{"formula": "P2SeO7", "sg": "Pa-3", "xc": "r2SCAN meta-GGA", "average QTAIM atomic volume of P [Å3]": 2.9, "average QTAIM atomic volume of Se [Å3]": 10.1, "average QTAIM atomic volume of O [Å3]": 16.9}
{"formula": "Rb4FeTeCl12", "sg": "P4/mmm", "xc": "r2SCAN+U+rVV10", "average QTAIM atomic volume of Rb [Å3]": 26.9, "average QTAIM atomic volume of Fe [Å3]": 9.0, "average QTAIM atomic volume of Te [Å3]": 15.4, "average QTAIM atomic volume of Cl [Å3]": 30.0}
{"formula": "CaIn3Ga", "sg": "C2/m", "xc": "r2SCAN meta-GGA", "closest Ga–Ga contact distance [Å]": 2.61, "closest In–Ga contact distance [Å]": 2.85, "closest Ca–Ga contact distance [Å]": 3.25}
{"formula": "K5HCl4", "sg": "Immm", "xc": "HSE06 hybrid DFT", "theoretical electronic band gap [eV]": 4.82}